compound & case & method & remark & EA [eV] \\
\hline
Sb₂Se₂Te & 2D slab, biaxially strained in plane by -1.6% & DFT-PBEsol & doubtful & 4.44 \\
Pt₄Tl₂Bi₃I₃ & 2D slab & RPBE & doubtful & 3.31 \\
MgAl2H8 & sheet, +1.5% biaxial strain in its plane & DFT-PBEsol & - & 3.37 \\
HfS₂ & 2D slab, biaxially strained in plane by -1.5% & DFT-PBEsol & - & 5.23 \\
ordered SnS₀.₅Se₁.₅ & 2D slab & DFT-r2SCAN & doubtful: the cells may differ in a second way, such as a distortion that only some of them made, so their differences needn't come from the stated change & 5.33 \\
SnSSe & sheet & MS2 & doubtful & 5.23 \\
PbO & 2D slab, biaxially strained in plane by +1.5% & DFT-PBEsol & - & 2.17 \\
BiI3 & sheet & PBEsol+D3(BJ) & - & 3.83 \\
SnSe & 2D slab, biaxially strained in plane by +1.5% & DFT (LDA) & - & 3.83 \\
ordered SnS₀.₅Te₀.₅ & 2D slab, biaxially strained in plane by +4% & HSE06@PBE & - & 3.49 \\
ordered SnSe₀.₅Te₀.₅ & 2D slab, biaxially strained in plane by +1% & DFT-PBEsol & - & 3.58 \\
ordered W₀.₅Mo₀.₅S₂ & 2D slab & HSEsol & - & 3.86 \\